Simulation summary

- amorphous In-Ga mixed oxide with a molar In-to-Ga ratio of 2:1, In atom (bonded to 6 O at 2.15 to 2.41 Å), defect-free, quenched sample 8: r²SCAN (remark: such values missed their lab check, which had only other elements; a learned potential made the glass) ¹¹⁵In quadrupolar coupling constant C_Q -146 MHz, quadrupole asymmetry parameter η 0.65